Computed values

At the HSE level, monoclinic Pb₄Sn₄Se₂Te₅S in C2/m (remark: doubtful: the cell and its end members may not have kept one structure) shows a mixing energy relative to Pb₂Sn₂SeTe₃ and Pb₂Sn₂SeS₃ in the Cmmm structure of 6.624 meV atom⁻¹.